DFT results

Within WC, a (010) slab of orthorhombic BiWSc2O8 (Cmmm) (3.4 Å film) is found to have an electronic density of states near the Fermi level (within about 0.2 eV) of 0.083 states/eV per atom.
tetragonal Zn4Cu4Ca (I4/m) was studied in DFT (LDA), where its electronic density of states near the Fermi level (within about 0.2 eV) equals 0.368 states/eV per atom.
Within HISS, a (110) slab of tetragonal Zr5Sc4 (I4/mmm) (6.7 Å film) (remark: doubtful: it includes the strain energy of another functional's geometry) is found to have a specific surface energy of 1.26 J m⁻².
Within r2SCAN+rVV10, P on the Te site (P_{Te}) (next to 4 Zn) in trigonal Zn2HgS2Te (P3m1) (1 in 8) is found to have a ΔE_sub of 0.48 eV.
rhombohedral GaRuSr2 (R3m) was studied in HSE03, where its electronic density of states near the Fermi level (within about 0.4 eV) equals 0.607 states/eV per atom.
A (110) slab of triclinic ThCs2H2S4 (P-1) (13.1 Å film) was studied in DFT-HSE06, where its slab thickness between the outermost nuclei equals 13.12 Å and its minimum distance between any two atoms equals 1.345 Å.
Within DFT-HSE06, a (100) film of ScNiSn (about 10 Å thick, with In for the outermost Sn) is found to have a computed bandgap of 0.00 eV.
A two-dimensional structure of monoclinic PtHgCl6 (C2/m) (2 layers) was studied in HSE06+D3, where its valence band maximum below the vacuum level equals 7.66 eV.
A neutral vacant S site (Va_{S}) (next to 6 Pb) in rhombohedral Pb3MgS4 (R-3m) (32-atom cell) was studied in DFT-HSE06, where its computed largest spacing between adjacent energy levels near the Fermi level equals 0.697 eV and its computed E_LUMO − E_HOMO equals 0.697 eV.
A neutral Co-on-Mg antisite (Co_{Mg}) in cubic CoMg (Fd-3m) (24-atom cell) was studied in DFT (LDA) (remark: doubtful: the cells may differ in a second way, such as a distortion that only some of them made, so their differences needn't come from the stated change), where its electronic density of states near the Fermi level (within about 0.4 eV) equals 1.119 states/eV per atom and its spin polarization P close to the Fermi level equals -44.05 %.
Within DFT-HSE06, IrCuZnGa (I-4m2) (remark: doubtful: it includes the strain energy of another functional's geometry) is found to have a formation energy from the elements of -0.31 eV per atom.
Lu on the Ba site (Lu_{Ba}) in tetragonal CuBaN (P42/mmc) (1 in 8) was studied in DFT-PBEsol, where its electronic density of states near the Fermi level (within about 0.4 eV) equals 0.221 states/eV per atom.
tetragonal Zn3AuIr2 (P4/mmm) was studied in DFT-PBEsol, where its B_0 equals 198 GPa.
A (001) slab of orthorhombic perovskite zinc metagermanate (10.0 Å film) was studied in DFT-r2SCAN, where its specific surface energy equals 1.41 J m⁻².
triclinic Ga7InAs2Sb6 (P1) was studied in DFT-PBEsol, where its lattice parameter a equals 4.282 Å, its lattice parameter b equals 7.408 Å and its cell parameter along the c axis equals 14.82 Å.
trigonal Sn2Sc6O (P-3m1) was studied in MACE-MPA-0 (machine-learned potential) (remark: without LO-TO splitting), where its highest optical phonon frequency at Γ equals 368 cm⁻¹.
Within DFT-PBEsol, orthorhombic AlW2Ta (Immm) is found to have an electronic density of states near the Fermi level (within about 0.4 eV) of 0.923 states/eV per atom, a VRH shear modulus G of 51.69 GPa, a Young's modulus E in the Hill approximation of 144.3 GPa, a Poisson's ratio (Voigt–Reuss–Hill average) of 0.396, a polycrystalline longitudinal sound velocity of 4.455 km s⁻¹ and a transverse sound velocity v_t of the polycrystalline aggregate of 1.851 km s⁻¹.
N substituting for O (site 1 of 3) in YCrO4F (C2/m) (1 in 16) was studied in DFT-r2SCAN, where its ΔE_sub equals 4.63 eV.
A neutral Au-on-Pd antisite (Au_{Pd}) (site 1 of 6) in tetragonal In4AuPd15 (P4/mmm) (40-atom cell) was studied in DFT-PBEsol, where its electronic density of states near the Fermi level (within about 0.4 eV) equals 0.770 states/eV per atom.
Ti on the Nb site (Ti_{Nb}) in monoclinic Nb2PdS6 (C2/m) (1 in 6) was studied in HSE06+D3(BJ), where its electronic density of states near the Fermi level (within about 0.4 eV) equals 0.117 states/eV per atom.
The (010) surface of Li3SbNi2O6 (C2/m) (4.5 Å film) was studied in DFT-HSE06, where its average distance from each atom to its closest neighbor equals 1.976 Å, its slab thickness between the outermost nuclei equals 2.759 Å and its minimum distance between any two atoms equals 1.961 Å.
Within DFT-PBEsol, the (10-10) surface of Cd2HgO3 (R-3m) (5.9 Å film) is found to have a valence band maximum below the vacuum level of 5.14 eV.
Zn substituting for Pd in La4PdAg3 (P4/mmm) (1 in 4) was studied in MACE-MPA-0 (machine-learned potential), where its ΔE_sub equals 0.90 eV.
Within HSE06+D3(BJ), a two-dimensional structure of trigonal PdPtTe3Se (P3m1) (3 layers) is found to have an electronic density of states near the Fermi level (within about 0.2 eV) of 0.363 states/eV per atom.